First-principles data

Task: estimate the DFT (PBEsol) result for Pt-doped Σ9 (221)[1-10] symmetric tilt grain boundary in bcc Mo (one solute per 0.89 nm² of boundary area) (remark: only its sign in r2SCAN was checked against measurements).
Answer: Rice-Wang ΔW_sep per solute, most favorable free-surface site on either side of the fracture (< 0 embrittling) 0.02 eV